Calculated properties

Within transition-state theory on HSE06-D3(BJ)//r2SCAN+rVV10, the reaction Ge2H6(g) → GeH3* + GeH3* (dissociative adsorption) at the two atoms of one dimer (bare Si and bare Si) on otherwise Br-covered Si(001)-2×1 (2.36 nm² cell) (remark: r2SCAN+rVV10 missed its lab check on barriers; a lower path may exist) is found to have a log10 of the gas-surface reaction rate in s⁻¹ per free site at a reactant gas pressure of 1 Torr and 400 °C of 3.5, a log10 of the gas-surface reaction rate in s⁻¹ per free site at a reactant gas pressure of 1 Torr and 600 °C of 3.0, a log10 of the gas-surface reaction rate in s⁻¹ per free site at a reactant gas pressure of 1 Torr and 800 °C of 2.7, a log10 of the gas-surface reaction rate in s⁻¹ per free site at a reactant gas pressure of 1 Torr and 1000 °C of 2.6, a log10 of the rate constant in s⁻¹ from the adsorbed state at 400 °C of 8.0 and a log10 of the rate constant in s⁻¹ from the adsorbed state at 600 °C of 9.0.

The reaction O-Co(C5H5)* + H2O → O-Co(OH)* + CpH (co-reactant's ligand exchange; following O-H* + CoCp2 → O-Co(C5H5)* + CpH; the grafted Co is bonded to one O and one OH of the surface) on α-cristobalite SiO2(101) terminated by 4.9 non-geminal single silanol groups per nm² (1.63 nm² cell) was studied in transition-state theory on HSE06-D3(BJ)//r2SCAN+rVV10 (remark: r2SCAN+rVV10 missed its lab check on barriers; a spin crossing wasn't calculated; the products lie above the transition state; the reference surface isn't in its lowest form; the reference surface relaxed to a lower form), where its log10 of the gas-surface reaction rate in s⁻¹ per free site at a reactant gas pressure of 1 Torr and 100 °C equals -2.3, its log10 of the gas-surface reaction rate in s⁻¹ per free site at a reactant gas pressure of 1 Torr and 200 °C equals -1.5, its log10 of the gas-surface reaction rate in s⁻¹ per free site at a reactant gas pressure of 1 Torr and 300 °C equals -0.9 and its log10 of the gas-surface reaction rate in s⁻¹ per free site at a reactant gas pressure of 1 Torr and 400 °C equals -0.5.